Q: What does r²SCAN give for Hf₃MgN₄ (space group #221)?
A: The enthalpy of formation is -1.82 eV per atom.

Task: estimate the SevenNet-0 (machine-learned potential) result for ordered Ga₀.₄Al₀.₆ (space group #166).
Answer: enthalpy of formation 0.01 eV per atom

Task: estimate the optB88-vdW result for CdTaI₄ (space group #12).
Answer: enthalpy of formation -0.68 eV per atom

Q: What does r²SCAN+rVV10 give for Cu₄ZnZr (space group #216)?
A: The enthalpy of formation is -0.18 eV per atom.